Simulation summary

[optB88-vdW on rev-vdW-DF2 geometries] pristine Ni(111), ordered monolayer of the carboxylic acid C11H5F17O2 (R-COOH → RCOO* + ½ H2, R = 1H,1H,2H,2H-perfluorodecyl), grafting density 2.4 molecules/nm², 1 per simulation cell (remark: this kind of calculation missed its lab check; such changes were mostly too negative; noisy by about 0.05 eV): ΔΦ = 0.38 eV
[r2SCAN+rVV10 on rev-vdW-DF2 geometries] uncoated NiAl(110) substrate, ordered monolayer of the carboxylic acid C7HF5O2 (R-COOH → RCOO* + ½ H2, R = pentafluorophenyl), grafting density 2.89 molecules/nm², 1 per simulation cell (remark: this kind of calculation missed its lab check; such changes were mostly too negative): ΔΦ = -0.50 eV